- Ag4 In1 Sr2 Zn3 [P$\bar{4}$m2]: r²SCAN density of states within about 0.4 eV of the Fermi energy 0.449 states/eV per atom
- Fe2 Ga3 Pt1 U3 [P3]: r²SCAN (remark: doubtful) density of states within about 0.4 eV of the Fermi energy 1.105 states/eV per atom, spin polarization near the Fermi level 46.92 %, max. atomic spin moment m$_{s}$ 2.091 μB
- Al1 In1 La2 Pd4 [P$\bar{3}$m1]: HSE12 density of states within about 0.4 eV of the Fermi energy 0.356 states/eV per atom
- Mn1 Mo1 O6 Sc2 [R3]: r²SCAN density of states within about 0.4 eV of the Fermi energy 0.302 states/eV per atom, spin polarization near the Fermi level 99.99 %, max. atomic spin moment m$_{s}$ 4.367 μB
- Bi1 In1 [P4/nmm], Hf$_{\mathrm{In}}$, 1 of 16 replaced: r2SCAN+rVV10 density of states within about 0.4 eV of the Fermi energy 0.265 states/eV per atom
- Ag4 Ba2 Bi1 Sn3 [P$\bar{4}$m2], Ag$_{\mathrm{Sn}}^{0}$ (5-fold site), 30 atoms per supercell: PBEsol density of states within about 0.4 eV of the Fermi energy 0.448 states/eV per atom
- Bi1 Te1 Y2 [R$\bar{3}$m], V$_{\mathrm{Te}}^{0}$, 28 atoms per supercell: PBEsol density of states within about 0.4 eV of the Fermi energy 0.432 states/eV per atom
- Al5 Nb1 Ti4 [Cm], Cd$_{\mathrm{Al}}$ (next to 6 Al, 2 Nb and 4 Ti), 1 of 15 replaced: r²SCAN density of states within about 0.4 eV of the Fermi energy 0.713 states/eV per atom
- Nb2C [P-3m1], Ge substituting for Nb, 1 in 18: MS0 density of states within about 0.4 eV of the Fermi energy 0.382 states/eV per atom
- Al2 Au1 Ca1 Pt1 [P4/nmm], N$_{\mathrm{i}}^{0}$, 30 atoms per supercell: optB88-vdW density of states within about 0.4 eV of the Fermi energy 0.446 states/eV per atom
- L12 TiCo$_{3}$ [Pm$\bar{3}$m], Re$_{\mathrm{Co}}$, x_Re = 16.7%: r2SCAN+SOC density of states within about 0.4 eV of the Fermi energy 0.956 states/eV per atom, net μ$_{spin}$ per cell 5.467 μB, max. atomic spin moment m$_{s}$ 1.640 μB, max. abs. orbital moment on a single atom 0.067 μB
- HfTiCu2Ge4 [P4mm], Zr substituting for Ti, 1 in 4: HSE06 density of states within about 0.4 eV of the Fermi energy 0.336 states/eV per atom
- Ni1 V1 [P4/nmm], Co$_{\mathrm{Ni}}$, 1 of 16 replaced: r²SCAN density of states within about 0.4 eV of the Fermi energy 0.847 states/eV per atom
- Nb1 Ni1 Rh1 [Amm2], Ti$_{\mathrm{Nb}}$ (next to 2 Nb, 4 Ni and 6 Rh), x_Ti = 25%: LDA density of states within about 0.4 eV of the Fermi energy 0.689 states/eV per atom
- damiaoite (PtIn$_{2}$), Cd$_{\mathrm{Pt}}$, x_Cd = 25%: LDA (VWN) density of states within about 0.4 eV of the Fermi energy 0.389 states/eV per atom
- famatinite Cu$_{3}$SbS$_{4}$, N$_{\mathrm{S}}$, x_N = 6.25%: r2SCAN+SOC density of states within about 0.4 eV of the Fermi energy 0.321 states/eV per atom
- Sc3Pt2Ag3 [P31m], neutral N interstitial, 24-atom cell: r²SCAN density of states within about 0.4 eV of the Fermi energy 0.488 states/eV per atom
- Co4 Ni1 [I4/m]: optB88-vdW+SOC density of states within about 0.4 eV of the Fermi energy 1.178 states/eV per atom, max. atomic spin moment m$_{s}$ 1.602 μB, max. abs. orbital moment on a single atom 0.074 μB
- In1 Sr6 Zn1 [C2/m], Y$_{\mathrm{Sr}}$ (12-fold site), 1 of 24 replaced: PBEsol density of states within about 0.4 eV of the Fermi energy 1.022 states/eV per atom
- α-Ta$_{5}$Si$_{3}$: PBEsol density of states within about 0.4 eV of the Fermi energy 0.363 states/eV per atom
- α-YC$_{2}$, O$_{\mathrm{C}}$, 1 of 16 replaced: r²SCAN density of states within about 0.4 eV of the Fermi energy 0.250 states/eV per atom
- In3 Ir1 La3 Sn2 [P31m], V$_{\mathrm{La}}^{0}$, 27 atoms per supercell: N12 density of states within about 0.4 eV of the Fermi energy 0.523 states/eV per atom
- La1 Pd1 [Pnma], Zr$_{\mathrm{La}}$, x_Zr = 25%: r²SCAN density of states within about 0.4 eV of the Fermi energy 0.744 states/eV per atom
- In1 Nb2 [I4/mmm], Ta$_{\mathrm{Nb}}$, 1 of 18 replaced: LDA density of states within about 0.4 eV of the Fermi energy 0.902 states/eV per atom